First-principles data

[r2SCAN+rVV10] lone Cd atom on a substrate-free h-BN monolayer with a four-atom hole left by taking out one B and its three nearest neighbours (remark: this method missed its lab check): E_bind at the most favourable binding site, free-atom reference, positive when bound = 0.26 eV, energy at the penetration transition state, referenced to the free atom = 2.12 eV, ΔE at the most stable site vs. bulk Cd = 1.07 eV, ETS for penetration vs. bulk Cd = 3.44 eV, most favourable site energy, adatom on the perfect sheet taken as zero = -0.08 eV, transition-state energy of through-layer migration, adatom on the pristine layer as reference = 2.29 eV
[HSE06+rVV10 on r2SCAN+rVV10 geometries] one Nb atom on free-standing monolayer 1H-MoS2 with a vacancy of one Mo and all its six S neighbours (remark: the same calculation in r2SCAN+rVV10 missed its lab check; includes a lasting relaxation of the sheet; the empty opening is metastable): E_bind at the most favourable binding site, free-atom reference, positive when bound = 8.04 eV, energy at the penetration transition state, referenced to the free atom = -7.60 eV, most favourable site energy, adatom on the perfect sheet taken as zero = -5.35 eV, transition-state energy of through-layer migration, adatom on the pristine layer as reference = -4.92 eV
[HSE06+rVV10 on r2SCAN+rVV10 geometries] Sn adatom on free-standing 1H-WS2 monolayer with a WS_3 vacancy cut from the upper face, one W removed with three of its S neighbours (remark: the same calculation in r2SCAN+rVV10 missed its lab check): E_bind at the most favourable binding site, free-atom reference, positive when bound = 3.39 eV, energy at the penetration transition state, referenced to the free atom = -2.66 eV, most favourable site energy, adatom on the perfect sheet taken as zero = -2.40 eV, transition-state energy of through-layer migration, adatom on the pristine layer as reference = -1.68 eV
[HSE06+rVV10 on r2SCAN+rVV10 geometries] individual Co atom on free-standing graphene with a pore-6 defect (six atoms of one ring removed) and 6 N substitutionals on the rim sites (remark: the same calculation in r2SCAN+rVV10 missed its lab check): E_bind at the most favourable binding site, free-atom reference, positive when bound = 3.85 eV, most favourable site energy, adatom on the perfect sheet taken as zero = -3.58 eV